First-principles data

Experimentally, unstrained ZnTe (F-43m) has an electronic permittivity of 7.3 (optical dielectric constant). With DFT (PBE), we obtain for ZnTe (space group F$\bar{4}$3m, #216) (-1.6% uniaxial deformation along [001]) (remark: doubtful) a mean clamped-ion dielectric constant of 9.109.